{"formula": "SiO2(101) (α-cristobalite, single SiOH: 4.9 nm⁻²)", "case": "surface O atom (bonded to Si, and to Si of the adsorbate; level with the adsorbate-free surface's top heavy atom) beside the adsorbed product of the step O-H* + SiH2I2 → O-SiH2I* + HI, coverage 0.61 per nm²", "xc": "r2SCAN+rVV10", "remark": "the product may have lower forms", "d(O–Si) [Å]": 1.61, "O–Si(ads) bond length [Å]": 1.61}
{"formula": "amorphous In-Ga-Zn oxide (In:Ga:Zn = 4:1:1)", "case": "O atom (bonded to 2 In and 1 Ga; 2.77 Å from the defect) at an O vacancy holding two H (charge 0; as two H on metals; the missing O was bonded to 4 In; nearest metals In at 2.2 Å, In at 2.2 Å, In at 2.2 Å, In at 2.3 Å and In at 3.7 Å)", "xc": "r²SCAN", "remark": "not checked against measurements; a learned potential made the glass; includes a lasting rearrangement of the glass; with the core hole its sign may differ", "initial-state ΔBE(O 1s) vs. the O mean in the defect-free film [eV]": 0.24, "defect-induced initial-state shift in the O 1s binding energy of the same atom [eV]": 0.08}